formula & symmetry & system & functional & remark & result \\
\hline
MgO & Fm-3m & Hf on Mg's site, charge 0, spin 1, about C2h symmetry, nucleus: Mg with 6 O at 2.07 to 2.11 Å, 3.05 Å from the atom with the most spin, mean of 2 alike & HSE06 hybrid DFT & the sign means little, as η is near 1 & ²⁵Mg nuclear quadrupole coupling constant -2.36 MHz; η$_{Q}$ 0.99 \\
Mo(N(CH$_{3}$)$_{2}$)4 adsorbed on Mo(110) precovered with 14.3 Zn per nm² & - & A = 1.75 nm² & RPBE//rev-vdW-DF2 & the same calculation in rev-vdW-DF2 missed its lab check on clean surfaces; an adsorbed state may be short-lived; it binds differently on the clean surface & change in adsorption energy relative to the clean surface (positive = weaker binding) 0.35 eV \\
amorphous HfO$_{2}$ on an amorphous InGa$_{3}$Zn$_{2}$O$_{8}$ substrate & - & Ga atom (bonded to 5 O at 1.84 to 2.08 Å; 2.5 Å from the defect's centre; 5.7 Å into the amorphous InGa3Zn2O8 from the other interface) at an O vacancy with added 2 H (charge +4; 6.2 Å into the amorphous InGa3Zn2O8 from the interface) in a stack & HSE06 ΔSCF & atoms' shifts narrowly missed their lab check; one small model of the interface; includes a wider rearrangement of the stack; atoms move off their sites; the passivant doesn't stay bonded at the defect & Ga 2p CLS vs. mean BE inside defect-free a-InGa$_{3}$Zn$_{2}$O$_{8}$ 0.62 eV \\
a-Ga-Zn-O (cation ratio Ga:Zn = 1:1) & - & O atom (neighbours Zn at 1.90 Å (which has 4 O), Zn at 1.91 Å (4 O), Zn at 1.93 Å (4 O)), undefected host, quenched structure no. 6, broadening width 1 eV, energies corrected to reproduce the experimental peak in ZnO & LAK with a full core hole on r2SCAN geometries & such values missed their lab check; a learned potential made the glass & O K-edge absorption onset at a cross section of 0.25 Mb 531.60 eV; centre of gravity of the oxygen K-edge X-ray absorption spectrum over 528–548 eV 538.51 eV; 1st peak energy in O K-XANES (of 5 peaks) 533.6 eV; energy of the 2nd of 5 peaks in the O K-edge XANES 537.0 eV; O K-edge XANES peak position (peak 3 of 5) 539.8 eV; O K-edge XAS peak position (4th of 5 peaks) 542.9 eV \\
a-InGaZnO$_{4}$ with 6.9 surface OH sites per nm² & - & band of the antisymmetric C-H stretch of CH3 bonded to C (4 modes per cell) at the reacting site before the step O-AlMe(OiPr)* + H2O → O-Al(OH)(OiPr)* + CH4 (earlier: AlMe2(OiPr) monomer binds at O-H and loses Me as CH4), simulation cell of 1.2 nm² & rev-vdW-DF2 & such values missed their lab check in r2SCAN+rVV10; one small patch, and a learned potential made the glass & mean harmonic wavenumber weighted by IR intensity 3009 cm⁻¹ \\
wurtzite aluminum nitride & #186 & Os dopant on an Al site, charge 0, spin 1/2, about Cs symmetry, nucleus: Al with 4 N at 1.89 to 1.92 Å, 3.3 Å from the atom with the most spin, mean of 2 alike & DD-PBE0 on HSE06 geometries & - & ²⁷Al quadrupolar coupling constant 3.35 MHz; net unpaired spin inside the atomic Voronoi polyhedron 0.002 electrons \\
gaseous GaBr2I & - & name: dibromoiodogallium & G0W0@ωB97X-D3(BJ)//ωB97X-D3(BJ) & not checked against measurements & binding energy of occupied level 8, counted from the highest, with levels of like energy grouped 24.3 eV; binding energy of occupied level 9, counted from the highest, with levels of like energy grouped 28.0 eV \\
rutile SnO2 & P42/mnm & Hg on Sn's site, net spin 1 μB at charge +1 and 2 μB at charge 0 & HSE06 hybrid DFT & such values missed their lab check & lattice relaxation energy in charge state +1, starting from the relaxed structure of charge state 0 0.77 eV; HR factor, q = +1, starting at the q = 0 geometry 15; effective vibrational quantum ħΩ at charge +1 along the generalized coordinate Q between charge states +1 and 0 44 meV; lattice relaxation energy in charge state 0, starting from the relaxed structure of charge state +1 0.96 eV; HR factor, q = 0, starting at the q = +1 geometry 19; effective vibrational quantum ħΩ at charge 0 along the generalized coordinate Q between charge states +1 and 0 45 meV \\